Q: What does r2SCAN give for a Ga atom (bonded to 5 O; 3.42 Å from the defect) at an O vacancy (charge +2; the missing O was bonded to 2 Ga and 1 Zn; nearest metals Ga at 1.9 Å, Zn at 2.1 Å, Ga at 2.6 Å, Ga at 3.4 Å and Ga at 3.4 Å) in amorphous phase of In-Ga-Zn-O with 1:4:1 cation stoichiometry (remark: such values missed their lab check; a learned potential made the glass; includes a lasting rearrangement of the glass)?
A: The quadrupole coupling C_Q of ⁷¹Ga is -10.5 MHz and the field-gradient asymmetry η is 0.37.

Task: estimate the optB86b-vdW result for AbA BcB-stacked Janus bilayer MoSSe (S-Mo-Se/Se-Mo-S) (under 4 GPa of vertical compressive stress, atomic planes lettered upward, capitals mark anions) (remark: not checked against measurements; sensitive to the choice of valence shells).
Answer: interlayer spacing between the facing atomic planes 2.875 Å

Q: What does LAK with a full core hole on r2SCAN geometries give for an O atom (neighbours Ga at 1.84 Å (which has 4 O), Ga at 1.87 Å (5 O), Ga at 2.06 Å (5 O)) in amorphous Ga2O3 (defect-free, quenched sample 7, 1 eV broadening, energy scale calibrated to ZnO's measured peak) (remark: not checked against measurements; a learned potential made the glass)?
A: The peak cross-section of the O K-edge absorption (1st of 3 peaks) is 0.80 Mb, the peak cross-section of the O K-edge absorption (2nd of 3 peaks) is 0.96 Mb and the peak cross-section of the O K-edge absorption (3rd of 3 peaks) is 0.96 Mb.

Task: estimate the rev-vdW-DF2 result for an ordered monolayer of the carboxylic acid C13H23F3O2 (R-COOH → RCOO* + H*, R = 12,12,12-trifluorododecyl, H* on a surface anion) on clean GaN(101̄0) (molecular coverage 4.06 nm⁻², 2 per periodic cell) (remark: this kind of calculation missed its lab check; such tilts were far too large).
Answer: mean tilt of the tails from the surface normal 42.5 degrees

Task: estimate the harmonic transition-state theory on rev-vdW-DF2 result for the dissociation of adsorbed H₂O into adsorbed OH and H on O-covered, Si-terminated tetragonal WSi₂(112) (14.5 O nm⁻²) (1.24 nm² of surface per periodic cell) (remark: this method missed its lab check on clean surfaces' barriers; the layer has a lower arrangement that the search missed; the surface itself rearranges; the layer rearranges into a higher form than its reference, and a lower one may exist; may include a further rebuilding of the surface; any barrier to entering the layer is left out; only an estimate, as no saddle converged).
Answer: log10 of the reaction probability per collision from the gas (300 °C, if the layer doesn't block it) -3.9

Q: What does BEEF-vdW on rescaled rev-vdW-DF2 geometries give for substitutional Ir at the Zr site 1.1 Å below the Si-terminated ZrSi₂(021) surface (axes c < a < b) (remark: the same calculation in rev-vdW-DF2 missed its lab check on pure metals)?
A: The substitution energy (Ir taken from solid Ir, Zr returned to solid Zr) is 1.09 eV and the segregation energy (from the like site 4.6 Å deep, negative if this site is favored) is -1.63 eV.

Q: What does harmonic transition-state theory on rev-vdW-DF2 give for the CH₃CH₂I* → C₂H₅* + I* step on an Ru(0001) slab with 1.9 chd per nm² already adsorbed (1.59 nm² cell, chd: 1,3-cyclohexadiene) (remark: this method missed its lab check on clean surfaces' barriers; further bonds break past the saddle)?
A: The log10 of the forward rate constant in s⁻¹ (200 °C) is 12.0, the log10 of the forward rate constant in s⁻¹ (300 °C) is 12.1, the log10 of the forward rate constant in s⁻¹ (400 °C) is 12.2 and the log10 of the backward rate constant in s⁻¹ (300 °C, per site at unit coverages) is -0.9.

Task: estimate the r2SCAN+rVV10 result for AsH₃ on clean Pd(111) (undissociated, 0.95 molecules/nm²) (remark: at best metastable, as a reacted form is lower in r2SCAN+rVV10).
Answer: deformation energy of the surface 0.03 eV, deformation energy of the adsorbate 0.04 eV, interaction energy of the deformed adsorbate and surface -1.53 eV, nonlocal dispersion term of the adsorption energy -0.29 eV, zero-point energy change on adsorption 0.04 eV and highest harmonic wavenumber of the adsorbate 2139 cm-1

Task: estimate the HSE06-D3(BJ)//r2SCAN+rVV10 result for the reaction Hf* + 4 F* + CO(g) → Hf vacancy + HfF4(CO)(g) at a top Hf atom (originally bonded to 6 F) on amorphous HfOF2 (1.39 nm² cell) (remark: not checked against measurements; one site of one small amorphous model).
Answer: overall reaction energy per atom removed 2.23 eV

Q: What does r2SCAN+rVV10 give for a surface Hf atom (bonded to 6 O, and to O of the adsorbate; 1.9 Å below the adsorbate-free surface's top heavy atom; one of 2 alike) beside the adsorbed product of the step W(CO)6 → W(CO)5* + CO on (1̄11)-oriented monoclinic HfO₂ after surface hydroxylation (2.3 × 10¹⁴ terminal and 2.3 × 10¹⁴ bridging OH groups/cm²) (areal coverage of 0.76 per square nanometer) (remark: the product may have lower forms)?
A: The shortest bond length Hf-O is 2.01 Å, the longest bond length Hf-O is 2.23 Å and the bond length Hf-O (to the adsorbate) is 2.47 Å.

Task: estimate the LAK on r2SCAN geometries result for an O atom (bonded to 2 In and 1 Zn; to 3 In and 1 Zn without the defect; 2.91 Å from the defect) at interstitial H (charge +1; as a hydroxyl; nearest metals Zn at 2.5 Å, Zn at 2.5 Å, Zn at 2.7 Å, Zn at 2.7 Å and In at 2.8 Å) in amorphous In-Zn oxide (In:Zn = 1:2) (remark: such values missed their lab check; a learned potential made the glass).
Answer: quadrupole coupling C_Q of ¹⁷O -1.96 MHz

Q: What does r2SCAN give for an In atom (bonded to 5 O; to 6 O without the defect; 2.81 Å from the defect) at an O vacancy holding one H (charge +1; as H on metal; the missing O was bonded to 3 In and 1 Zn; nearest metals Zn at 2.0 Å, In at 2.1 Å, In at 2.2 Å, In at 2.8 Å and In at 3.5 Å) in amorphous In-Zn-O with In:Zn = 2:1 (remark: not checked against measurements; a learned potential made the glass; without the cell's charged background, about 0.2 eV higher per unit of positive charge; with the core hole its sign may differ)?
A: The initial-state In 1s binding-energy shift (relative to its element's mean in the defect-free film) is 0.14 eV and the initial-state In 1s binding-energy shift (relative to the same atom without the defect) is 0.05 eV.

Task: estimate the r2SCAN result for a Ga atom (bonded to 6 O; to 5 O without the defect; 3.99 Å from the defect) at an O vacancy (charge 0; the missing O was bonded to 1 In and 2 Zn; nearest metals Zn at 1.8 Å, In at 1.8 Å, Zn at 1.8 Å, In at 3.4 Å and In at 3.4 Å) in amorphous phase of In-Ga-Zn-O with 1:3:2 cation stoichiometry (remark: not checked against measurements; a learned potential made the glass; with the core hole its sign may differ).
Answer: initial-state Ga 1s binding-energy shift (relative to its element's mean in the defect-free film) -0.04 eV and initial-state Ga 1s binding-energy shift (relative to the same atom without the defect) -0.03 eV

Q: What does ωB97M-V/SMD//B3LYP-D4 give for the aqueous reaction HF + H16GeSi9 (SMILES [SiH2]1[SiH]2[SiH2][SiH]3[SiH2][SiH]1[SiH2][GeH]([SiH2]2)[SiH2]3) → H17FGeSi9 (SMILES F[SiH2][SiH]1[SiH2][SiH]2[SiH2][GeH2][SiH2][SiH]([SiH2]1)[SiH2]2) (non-ionized species at 1 mol·L⁻¹ in pure water, solvent not modeled explicitly) (remark: checked against only a few measurements; the continuum hydrates HF too weakly)?
A: The Gibbs energy of reaction at 25 °C is -46.7 kJ/mol and the electronic energy of reaction is -77.8 kJ/mol.

Task: estimate the HSE06 ΔSCF result for a Si atom (bonded to 3 O at 1.62 to 1.64 Å and 1 Si at 2.37 Å; 1.4 Å from the defect's centre; 3.5 Å into the amorphous SiO2 from the interface at the Ga face (0001) of GaN) at an O vacancy (charge 0; 2.5 Å into the amorphous SiO2 from the interface at the Ga face (0001) of GaN) in a stack of SiO2 on the polar faces of GaN (remark: atoms' shifts narrowly missed their lab check; one small model of the interface; the frozen core made Si's shifts 12% too large in test molecules).
Answer: core-level Si 2p binding-energy shift (relative to the mean line inside the amorphous SiO2 without the defect) -1.19 eV

Q: What does PBE0-D3(BJ)/SMD//B3LYP-D4 give for the NH₃-aided aqueous reaction of water with the SiGe model cluster GeH(SiH₃)₂-SiH₃ that breaks the Ge–Si bond (direct mechanism with no adduct intermediate, 3 additional explicit waters, etchant concentration 1 mol/L) (remark: this method missed its lab check; the change with temperature is unreliable; ωB97M-V's barriers for Ge and SiGe are far above those from measured etch rates)?
A: The log10 of the Eyring rate per bond in s⁻¹ (80 °C, 1 mol/L of etchant) is -13.2.

Task: estimate the HSE06 on r2SCAN geometries result for the recoil ejection of SiH from the surface of initially bare Si(111), with adatoms and rest atoms (2×2), then modified (added H: 1.3 per nm²) (outward momentum normal to the surface imparted to the entire SiH moiety, attached via 3 Si–Si bonds with its Si lying 1.49 Å beneath the topmost atom, 1.54 nm² simulation cell, 0 K) (remark: the same calculation in r2SCAN missed its lab check on differences between elements' cohesive energies).
Answer: frozen-atom removal energy (to take neutral SiH far away with every atom frozen) 7.11 eV

Q: What does HSE06 ΔSCF on r2SCAN+rVV10 geometries give for a C atom (bonded to 3 H and N; C-N 1.45 Å) of intact adsorbed Ti(NMe2)4 on clean m-ZrO₂(1̄11) (areal coverage of 0.75 per square nanometer) (remark: its lab check passed, but had no case like this)?
A: The core-level C 1s binding energy (from the vacuum level of the adsorbate-free surface, calibrated to one measured line) is 290.70 eV.

Task: estimate the DD-RSH-CAM result for Al-site Ni in ordered Ga₀.₈₇₅Al₀.₁₂₅As in F4̄3m, No. 216 (ordered phase of the alloy) (remark: a further charge may be stable; this method missed its lab check).
Answer: highest stable charge 0.00 e and lowest stable charge -1 e

Task: estimate the binary-encounter-Bethe (BEB) theory on G0W0 levels//ωB97X-D3(BJ) result for gaseous SeMe(SMe) (name: (methanethiolato)(methyl)selenium) (remark: not checked against measurements).
Answer: total electron-impact ionization cross section at 10 eV 0.515 Å², total electron-impact ionization cross section at 12 eV 1.54 Å², total electron-impact ionization cross section at 15 eV 3.46 Å², total electron-impact ionization cross section at 20 eV 7.03 Å², total electron-impact ionization cross section at 30 eV 11.7 Å² and total electron-impact ionization cross section at 50 eV 14.9 Å²

Q: What does r2SCAN+rVV10 give for the reaction Si-C + CH3OH → Si-OCH3 + H-C of one molecule with one Si-C bond in amorphous SiBCN containing 8 atomic percent hydrogen (modeled as Si₂₈B₂₄N₅₄C₈H₁₀) (reactant complex at a single typical site: bond length 1.9 Å, Si under attack with 3 N and 1 C neighbors, departing C with 2 B and 2 Si neighbors at 99°, 107° and 119° to the bond) (remark: the glass is a bond-switching model; other bonds change too)?
A: The distance from the attacked Si to the leaving C is 1.89 Å, the distance from the attacked Si to the molecule's O is 4.19 Å, the distance from the molecule's O to the transferred H is 1.07 Å and the distance from the leaving C to the transferred H is 5.31 Å.

Task: estimate the rev-vdW-DF2 result for CHCC(a) → CCC(a) + H(a) on the Si-terminated (110) face of Mo₅Si₃ (remark: this method missed its lab check).
Answer: activation barrier from the adsorbed reactant 1.06 eV

Q: What does HSE06 on r2SCAN geometries give for a Ga atom (with a share of the trapped electrons; neighbours O at 1.91, 1.91 and 1.94 Å; nearest metal Ga at 2.49 Å; 2.48 Å from the defect) at an O vacancy holding one H (charge -1; as H on metal; the missing O was bonded to 3 Ga; nearest metals Ga at 1.6 Å, Ga at 1.8 Å, Ga at 2.5 Å, Ga at 3.4 Å and Ga at 3.6 Å) in amorphous In-Ga-O with In:Ga = 1:5 (remark: such values missed their lab check; a learned potential made the glass; metals trap two of the electrons, and in HSE06 such forms are almost never as stable as charge +1)?
A: The quadrupole coupling C_Q of ⁷¹Ga is -23.3 MHz and the field-gradient asymmetry η is 0.71.

Q: What does r2SCAN+rVV10//rev-vdW-DF2 give for H2O adsorbed on Mo(321) precovered with 3.0 (CH3)3CN per nm² (1.67 nm² cell) (remark: the same calculation in rev-vdW-DF2 missed its lab check on clean surfaces; the layer rearranges into a lower form than its reference; the search may have missed a lower arrangement of the layer; the clean surface's cell may differ in width)?
A: The change in adsorption energy from the clean surface (positive if weaker) is 0.09 eV.